Simulation summary

perovskite cell of 8 KTaO3 units with 4 of its potassium atoms replaced by sodium, one quasi-random cell, stress-free, space group Pmmm; PBEsol (remark: not checked against measurements; functionals give different space groups); lowest zone-center optical phonon (40-atom cell, no LO-TO splitting): 38 cm-1; highest zone-center optical phonon (40-atom cell, no LO-TO splitting): 945 cm-1